Calculated properties

According to r2SCAN+rVV10, SiCNH glass (atomic ratio Si:C:N:H = 16:48:22:14, mass density 2.307 g cm⁻³) (remark: a learned potential made the glass) has a pressure of 2.1 GPa. At the r2SCAN+rVV10 level, silicon-carbon-nitrogen glass (60 at.% Si, 27 at.% C and 13 at.% N, mass density 2.200 g cm⁻³) (remark: a learned potential made the glass) shows a pressure of -6.4 GPa. At the r2SCAN+rVV10 level, Si0.64C0.17N0.11O0.08 glass (mass density 2.235 g cm⁻³) (remark: a learned potential made the glass) shows a pressure of -5.7 GPa. At the r2SCAN+rVV10 level, Si9H glass (mass density 2.199 g cm⁻³) (remark: a learned potential made the glass) shows a pressure of 0.5 GPa. At the r2SCAN+rVV10 level, Si0.58C0.19H0.16O0.07 glass (mass density 2.292 g cm⁻³) (remark: a learned potential made the glass) shows a pressure of -2.0 GPa. At the r2SCAN+rVV10 level, amorphous Si68H20N12 at 2.341 g/cm³ (remark: a learned potential made the glass) shows a pressure of 3.1 GPa. According to r2SCAN+rVV10, BNH glass (atomic ratio B:N:H = 59:30:11, mass density 1.821 g cm⁻³) (remark: a learned potential made the glass) has a pressure of -0.9 GPa. According to r2SCAN+rVV10, CH glass (mass density 1.605 g cm⁻³) (remark: a learned potential made the glass) has a pressure of 4.9 GPa. According to r2SCAN+rVV10, amorphous Si76H24 at 2.041 g/cm³ (remark: a learned potential made the glass) has a pressure of 1.2 GPa. At the r2SCAN+rVV10 level, a-Si22C40H38 (at.%, density 1.772 g/cm³) (remark: a learned potential made the glass) shows a pressure of -1.9 GPa. At the r2SCAN+rVV10 level, CH glass (atomic ratio C:H = 74:26, mass density 2.630 g cm⁻³) (remark: a learned potential made the glass; the glass is under strong stress) shows a pressure of 16.6 GPa. According to r2SCAN+rVV10, silicon-carbon-nitrogen glass (63 at.% Si, 10 at.% C and 27 at.% N, mass density 2.537 g cm⁻³) (remark: a learned potential made the glass) has a pressure of -2.9 GPa.